amorphous InGaZnO4 (cooled at 270 K/ps), In atom (with a share of the trapped electrons; neighbours O at 2.22, 2.32 and 2.52 Å; nearest metal Zn at 3.06 Å; 3.89 Å from the defect) at interstitial H (charge -1; as a hydroxyl; nearest metals Zn at 2.4 Å, Ga at 2.4 Å, Ga at 2.8 Å, Ga at 3.4 Å and Ga at 3.6 Å) / DFT-r2SCAN (remark: not checked against measurements; a learned potential made the glass; metals trap two of the electrons, and in HSE06 such forms are almost never as stable as charge +1; includes a lasting rearrangement of the glass; without the cell's charged background, about 0.2 eV higher per unit of positive charge; with the core hole its sign may differ) / ΔEB(In 1s, initial state) with respect to the pristine-film In average: 0.45 eV / In 1s binding energy shift without final-state effects, relative to the same atom in the absence of the defect: 0.64 eV
amorphous SiO2 with 4.1 OH per nm², reaction [C4H9O3P]H* + Hf(NMe2)4 → [C4H9O3P]Hf(NMe2)3* + HNMe2 (Hf(NMe2)4 = tetrakis(dimethylamido)hafnium) at a full inhibitor layer of butylphosphonic acid (bound by BuPO3H2 + OH* → PC4H10O3* + H2O; 3.4 per nm²), 1.45 nm² cell, gas at 10 Pa / transition-state theory on HSE06-D3(BJ)//r²SCAN+rVV10 (remark: not checked against measurements; a chelated product may be lower; from a constrained structure, not a true saddle; one patch of a glass that a learned potential made; the slab has a lower form; the top may be a constrained point on the way into the layer; with estimated vibrations) / log10 of the net turnover frequency in s⁻¹ at 150 °C, neglecting competing reactions: -1.8 / log10 of the net turnover frequency in s⁻¹ at 250 °C, neglecting competing reactions: -2.4 / log10 of the net turnover frequency in s⁻¹ at 350 °C, neglecting competing reactions: -2.8